Calculated properties

Calculations on an In atom (with a share of the trapped electrons; neighbours O at 2.17, 2.22, 2.28 and 2.42 Å; nearest metal Zn at 2.64 Å; 1.41 Å from the defect) at an O vacancy (charge 0; the missing O was bonded to 2 In and 2 Zn; nearest metals In at 1.4 Å, Zn at 2.0 Å, Zn at 2.0 Å, Zn at 3.3 Å and Ga at 3.3 Å) in amorphous InGaZnO4 (cooled at 270 K/ps) with r2SCAN (remark: a learned potential made the glass; the structure isn't a minimum in HSE06; includes a lasting rearrangement of the glass) yield a number of s electrons gained within the atom's sphere on introducing the defect of 0.16.

Calculations on thermal ALD of TiSi2 on Si-terminated C54-TiSi2(111) from Ti(N(CH3)2)3Cp, then Si2H6 (doses: 10 Pa for 2 s then 100 Pa for 10 s, with 5 s purges) with a mean-field microkinetic model on RPBE//rev-vdW-DF2 (worse than guessing on published processes) (remark: this model missed its lab check; the model has no sink for the precursor's carbon, so any that stays limits growth; saturation is unsure, as dense layers rebuild the surface; no growth of TiSi2; that may be false, as this functional puts deposition too far uphill) yield a net number of Si atoms deposited per unit area per cycle at 400 °C of 0.00 atoms/nm² and a net number of Ti atoms deposited per unit area per cycle at 400 °C of 0.00 atoms/nm².

With r2SCAN+rVV10//rev-vdW-DF2, we obtain for MoI₂* → MoI* + I* on Mo(321) (remark: this method puts whole depositions too far uphill) a ΔE of reaction with adsorbates at infinite separation of 0.05 eV.

With optB88-vdW//rev-vdW-DF2, we obtain for Al/Ir-terminated IrAl(110): AlH(N(CH₃)₂)* -> AlH* + N(CH₃)₂* (remark: the same calculation in rev-vdW-DF2 missed its lab check; a bond is so stretched that an adsorbate may be little more than its pieces; the barrier may be far too high, as the path may not begin at the reactant's lowest pose) an activation energy (Ea) relative to the adsorbed reactant state of 1.10 eV.